Q: What does r2SCAN+rVV10//rev-vdW-DF2 give for the reaction Hf(CH3O)(MeCp)2(CH3)* → Hf(CH3O)(MeCp)2* + CH3* on Hf/N-terminated HfN(100) (remark: this method puts whole depositions too far uphill)?
A: The reaction energy for separately adsorbed reactants and products is -0.28 eV.

Q: What does rev-vdW-DF2 on r2SCAN+rVV10 geometries give for the reaction Si-N + H2S → Si-SH + H-N of one molecule with one Si-N bond in Si$_{2}$N$_{2}$O glass (averaged over 3 representative bonds) (remark: the same calculation in r2SCAN+rVV10 missed its lab check on reaction energies; a learned potential made the glass; many such bonds gave no path; at some sites the attacked bond doesn't fully break)?
A: The reaction energy relative to the gas-phase molecule and the pristine glass (negative = exothermic) is 2.62 eV.

Task: estimate the HISS result for interstitial H near the interface of orthorhombic HfO2(100) on amorphous SiO2 (1.8 Å into the amorphous SiO2 from interface 1, bonded to 1 O at charge +1, bonded to 1 Si at charge -1) (remark: one site in one model; a metastable level in HSE06; the H stays a proton, with its electrons on the stack's own atoms; the same calculation in HSE06 missed its lab check).
Answer: CTL (+1/0) relative to the o-HfO$_{2}$ VBM 5.81 eV and CTL (0/-1) relative to the o-HfO$_{2}$ VBM 2.93 eV

Task: estimate the PBEsol on HSE06 geometries result for Cu$_{\mathrm{Si}}$ in zinc blende SiC (3C polytype, charge +1, spin 1, about C3v symmetry, nucleus: C with 3 Si at 1.87 to 1.89 Å and 1 Cu at 2.00 Å, 2.0 Å from the atom with the most spin, mean of 3 alike).
Answer: isotropic HFCC for ¹³C 16.0 MHz, b(¹³C) (where A∥ = a + 2b) 12.9 MHz and N↑ − N↓ in the atom's Voronoi cell 0.298 electrons

Q: What does RPBE//rev-vdW-DF2 give for OOH(ads) on CO-precovered Ir(111) with a CO areal density of 7.8 × 10^14 cm⁻² (periodic surface cell of 1.03 square nanometres) (remark: the same calculation in rev-vdW-DF2 missed its lab check on clean surfaces; the layer rearranges into a higher form than its reference, and a lower one may exist; an adsorbed state may be short-lived)?
A: The formation energy with H$_{2}$O(g) and H$_{2}$(g) as reference states is 4.50 eV and the adsorption energy penalty vs. the clean surface (positive = weaker binding) is 0.71 eV.

Q: What does PBEsol (partly with r2SCAN force constants) + T-matrix give for the phosphorus monovacancy (V_P) in zinc blende AlP [F$\bar{4}$3m] (q = +1) (remark: not checked against measurements; the defect's scattering is probably a little low; a charged defect's resonance can depend on the cell's size; a lower structure may have been missed; this charge state may not be the stable one; rough, as an atom is too loosely held to be harmonic)?
A: The lowest resonance frequency in phonon scattering from the phase shifts, including broad resonances is 1.8 THz.

Q: What does rev-vdW-DF2 give for O transfer to the surface (WOF$_{4}$* → WF$_{4}$* + O*) on the Si-terminated (112) slab of tetragonal WSi$_{2}$ with a preadsorbed I layer of 5.6 atoms nm⁻² (periodic surface cell of 1.24 square nanometres) (remark: this method missed its lab check on clean surfaces' barriers; the layer has a lower arrangement that the search missed; the surface itself rearranges; the layer rearranges into a higher form than its reference, and a lower one may exist; may include a further rebuilding of the surface; DFT didn't follow the whole path; it binds differently on the clean surface; the clean surface's value is doubtful)?
A: The E$_{TS}$(covered) − E$_{TS}$(clean), both relative to the gas phase is 1.26 eV.

Task: estimate the RPBE//r2SCAN+rVV10 result for the reaction Al(NMe2)3* → Al vacancy + Al(NMe2)3(g) at a top Al atom (originally bonded to 6 F) on α-AlF$_{3}$(01$\bar{1}$2), six-coordinated site (in-plane supercell area: 1.92 nm2) (remark: not checked against measurements).
Answer: E$_{des}$(etch product) 2.09 eV

Task: estimate the PBEsol on HSE06 geometries result for Ni on Al's site in wurtzite AlN [P63mc] (charge -1, spin 1, about Cs symmetry, nucleus: Al with 4 N at 1.85 to 1.92 Å, 3.06 Å from the atom with the most spin).
Answer: e²qQ/h of ²⁷Al -4.46 MHz and N↑ − N↓ in the atom's Voronoi cell 0.004 electrons

Q: What does r2SCAN ΔSCF give for an O atom (neighbours Ga at 1.87 Å (which has 4 O), In at 2.11 Å (5 O), In at 2.19 Å (6 O); 2.53 Å from the defect) at an O vacancy (charge +2; the missing O was bonded to 3 Ga; nearest metals Ga at 1.9 Å, Ga at 2.2 Å, Ga at 2.6 Å, In at 2.8 Å and Ga at 3.1 Å) in amorphous In-Ga oxide (In:Ga = 1:2) (remark: not checked against measurements; a learned potential made the glass; includes a lasting rearrangement of the glass; without the cell's charged background, about 0.2 eV higher per unit of positive charge)?
A: The E$_{B}$(O 1s) − ⟨E$_{B}$(O 1s, defect-free film)⟩ is 0.30 eV.

Q: What does r2SCAN-D4/SMD//B3LYP-D4 give for aqueous H$_{3}$PO$_{4}$ attack breaking the Si-O bond at Si(CH$_{3}$)$_{2}$-O in the low-κ organosilicate ring model Si(CH$_{3}$)$_{2}$O(SiH$_{2}$O) (associative attack at 1 molar etchant, with 3 more water molecules included explicitly) (remark: this method missed its lab check)?
A: The Gibbs free energy of the reactant complex relative to the separated reactants at 25 °C is 23.2 kJ/mol, the ΔG‡(TS1) vs. separated reactants (Si–O formation, 25 °C) is 30.9 kJ/mol, the relative Gibbs energy of intermediate 1 (adduct, 25 °C, separated reactants = 0) is 24.7 kJ/mol, the ΔG of the second intermediate vs. separated reactants (adduct, 25 °C) is 46.0 kJ/mol, the Gibbs energy ΔG of the Si–O bond-breaking transition state TS3 at 25 °C referenced to infinitely separated reactants is 49.5 kJ/mol and the relative Gibbs energy of the post-reaction complex (25 °C, separated reactants as zero) is -92.4 kJ/mol.

Task: estimate the rev-vdW-DF2 result for the reaction Al(C2H5)2(Cp)* → Al(C2H5)(Cp)* + C2H5* on Al-terminated Ni2Al3(10-11) (remark: this method missed its lab check; an adsorbate's ring lies on the surface, and has nearly left its metal; no saddle was found on the path).
Answer: activation energy along the proposed path, from the adsorbed reactant 0.24 eV

Q: What does r2SCAN ΔSCF on r2SCAN+rVV10 geometries give for a Ga atom (bonded to 3 C, and to 3 W of the surface) of intact adsorbed GaEt3 on adsorbate-free W (110) facet (adsorption density 0.88 nm⁻²) (remark: not checked against measurements; at best metastable, as a reacted form is lower)?
A: The ΔBE Ga 2p3/2 + φ (ref. Ga bonded to 3 C in gaseous GaEt3, φ of the adsorbate-free surface) is -1.89 eV, the initial-state part of the Ga 2p3/2 shift (relative to Ga bonded to 3 C in gaseous GaEt3, after adding the adsorbate-free surface's work function) is 1.04 eV and the final-state (screening) part of the Ga 2p3/2 shift (relative to Ga bonded to 3 C in gaseous GaEt3, after adding the adsorbate-free surface's work function) is -2.93 eV.

Task: estimate the RPBE//rev-vdW-DF2 result for adsorbed CH$_{2}$CHCH$_{2}$ on Al-terminated NiAl(100) (remark: the same calculation in rev-vdW-DF2 missed its lab check).
Answer: formation energy with CH$_{4}$(g) and H$_{2}$(g) as reference states 2.30 eV

Q: What does LAK on r2SCAN geometries give for F-43m BP with [Te_P] = 1.3×10²¹ cm⁻³ (3.12% of P sites) (neutral dopants in a periodic supercell, undoped r2SCAN lattice parameters, without SOC) (remark: not checked against measurements)?
A: The calculated band gap of the pristine host is 1.767 eV.

Task: estimate the RPBE//r2SCAN+rVV10 result for the removal of one surface atom as ZrF(g) on initially bare ZrN(100), after replacing 4.8 N per nm² by 3 F each (0.84 nm² cell) (remark: not checked against measurements; a rebuilt layer, which a real surface needn't reach; an upper bound; its electronic state is in doubt).
Answer: removal energy of the most easily removed site found, with surface species providing any ligands 3.88 eV